Calculated properties

LAK on r2SCAN geometries predicts that a Ga atom (bonded to 5 O; 3.16 Å from the defect) at an O vacancy holding one H (charge -1; as H on metal; the missing O was bonded to 2 Ga and 2 Zn; nearest metals Zn at 1.3 Å, Zn at 1.6 Å, Ga at 2.3 Å, In at 2.8 Å and Ga at 3.2 Å) in amorphous phase of InGaZnO4 (3 K/ps quench) (remark: such values missed their lab check; a learned potential made the glass; it may ionize in a larger cell; metals trap two of the electrons, and in HSE06 such forms are almost never as stable as charge +1) has a quadrupole coupling C_Q of ⁷¹Ga of -10.2 MHz.